HISS predicts that an O vacancy with added S near the interface of amorphous HfO2 on amorphous In2O3 (5.4 Å into the amorphous HfO2 from interface 1) (remark: one site in one model; a nearby site is lower; a lower state of another sort isn't counted; a lower structure may be missing; the defect moves or rebonds away from this site; includes a wider rearrangement of the stack; an unsure charge correction; its depth differs with its charge; not checked against measurements) has a passivation reaction energy with bulk orthorhombic S8 as atom reservoir (exothermic if negative), Fermi level at midgap of amorphous In2O3 of -5.63 eV and a reaction energy of defect + H2S → passivated defect + H2 (negative if exothermic), Fermi level at mid-gap of amorphous In2O3 of -5.13 eV.

r2SCAN on HSE06 geometries gives Cd on Ge's site in diamond-cubic Ge (Fd-3m) (at the measured lattice, charge -1, spin 1/2, about Cs symmetry, nucleus: Cd with 4 Ge at 2.51 to 2.58 Å, part of the defect, 2.58 Å from the atom with the most spin) (remark: probably depends on the cell's size; sensitive to the k-mesh) an atomic spin population (Voronoi partitioning) of 0.073 electrons.